First-principles data

Calculations on Mo2TiS5Se [#156] with r2SCAN+D3(BJ) yield a density of states within about 0.2 eV of the Fermi energy of 0.202 states/eV per atom.
Calculations on white tin (tin) (+1.6% (100) biaxial strain, out-of-plane dimension fixed) with LDA yield a density of states within about 0.2 eV of the Fermi energy of 0.459 states/eV per atom, a Fermi velocity averaged over the Fermi surface of 12.82 10⁵ m/s, a strain energy of 5.129 meV atom⁻¹ and a ⟨σ∥⟩ (tension positive) of 1.913 GPa.
Calculations on rock-salt indium monotelluride (+3% shear deformation between [001] and [110]) with WC yield a density of states within about 0.2 eV of the Fermi energy of 0.487 states/eV per atom and a Fermi velocity averaged over the Fermi surface of 9.585 10⁵ m/s.
With MS-PBEl, we obtain for Al3PdY3Si2 [#189] a density of states within about 0.2 eV of the Fermi energy of 0.387 states/eV per atom.
With HSE06, we obtain for Pb2AsI [#160] (lattice parameters set to Ca2AsI values) a density of states within about 0.2 eV of the Fermi energy of 0.022 states/eV per atom.
With PBEsol, we obtain for Ta2WSi2 [P4/mbm] a density of states within about 0.2 eV of the Fermi energy of 0.531 states/eV per atom, a GH of 132.3 GPa, an aggregate Young's modulus Y (VRH) of 335.0 GPa, a single-crystal elastic constant C11 of 424.2 GPa, a single-crystal elastic constant C12 of 157.2 GPa and a single-crystal elastic constant C13 of 173.0 GPa.
With vdW-DF2, we obtain for AgPtTi [#129] a density of states within about 0.2 eV of the Fermi energy of 0.586 states/eV per atom.
With LDA, we obtain for Pt2FeMg [#123] ((001) in-plane biaxial strain of -0.5%) a density of states within about 0.2 eV of the Fermi energy of 0.532 states/eV per atom, a Fermi velocity averaged over the Fermi surface of 4.970 10⁵ m/s, a spin polarization near the Fermi level of -40.60 % and a largest on-site spin moment of 2.939 Bohr magnetons.
Calculations on PdPtLa2P2 [#187] ((0001) in-plane biaxial strain of +1%) with r²SCAN yield a density of states within about 0.2 eV of the Fermi energy of 0.244 states/eV per atom, a strain energy of 3.265 meV atom⁻¹ and a ⟨σ∥⟩ (tension positive) of 2.406 GPa.
Calculations on ScCu2In [Fm-3m] (on the lattice of GdCu2In) with HSE06 yield a density of states within about 0.2 eV of the Fermi energy of 0.322 states/eV per atom and a Fermi velocity averaged over the Fermi surface of 7.255 10⁵ m/s.
Calculations on YTi2Ga4 [I4/mmm] with SCAN (remark: doubtful: the average over energy may be far from the value at the Fermi level itself, and can even change the other way) yield a density of states within about 0.2 eV of the Fermi energy of 0.749 states/eV per atom.
With AM05, we obtain for ordered Ge1.5Si1.5C [#8] a density of states within about 0.2 eV of the Fermi energy of 0.102 states/eV per atom.
With r2SCAN+rVV10, we obtain for Fe2CrCSn [P4/mmm] (+3% uniaxial strain along [001], other dimensions held) a density of states within about 0.2 eV of the Fermi energy of 0.681 states/eV per atom, a spin polarization near the Fermi level of -10.87 % and a largest on-site spin moment of 2.823 Bohr magnetons.
With PBEsol, we obtain for MgLa3Y2 [P4/mmm] (-0.75% uniaxial strain along [110]) a density of states within about 0.2 eV of the Fermi energy of 1.436 states/eV per atom, a strain energy of 0.215 meV atom⁻¹ and a uniaxial stress (tension positive) of -0.165 GPa.
With r²SCAN, we obtain for TiZrSi [#46] a density of states within about 0.2 eV of the Fermi energy of 0.470 states/eV per atom, a directionally averaged bare plasma frequency of 3.075 eV and a (ρλ)_avg over directions of 20.32 10⁻¹⁶ Ω m².
Calculations on Nb4Hf [#166] with r2SCAN+SOC yield a density of states within about 0.2 eV of the Fermi energy of 1.350 states/eV per atom.
With PBEsol, we obtain for hexagonal CoNiP [P-62m] a density of states within about 0.2 eV of the Fermi energy of 0.680 states/eV per atom.
Calculations on Ti5Pt3 [P-4m2] with r²SCAN yield a density of states within about 0.2 eV of the Fermi energy of 0.693 states/eV per atom.
With WC, we obtain for rock-salt ZrC [Fm-3m] (+1.5% biaxial strain in the (110) plane) a density of states within about 0.2 eV of the Fermi energy of 0.157 states/eV per atom and a Fermi velocity averaged over the Fermi surface of 5.412 10⁵ m/s.
With r2SCAN+SOC, we obtain for PdPt7 [#225] a density of states within about 0.2 eV of the Fermi energy of 1.520 states/eV per atom.
With HSE03, we obtain for C54 titanium digermanide [#70] ((001) in-plane biaxial strain of +1%) a density of states within about 0.2 eV of the Fermi energy of 0.291 states/eV per atom, a strain energy of 1.707 meV atom⁻¹ and a ⟨σ∥⟩ (tension positive) of 1.882 GPa.
With TM, we obtain for PtMgLiP [#216] a density of states within about 0.2 eV of the Fermi energy of 0.122 states/eV per atom.
Calculations on W6MoRh [Cmmm] with HSE06 yield a density of states within about 0.2 eV of the Fermi energy of 0.615 states/eV per atom.
Calculations on PbZnCu2O4 [#12] (lattice parameters set to Cu2ZnSnO4 values) with LDA yield a density of states within about 0.2 eV of the Fermi energy of 0.314 states/eV per atom.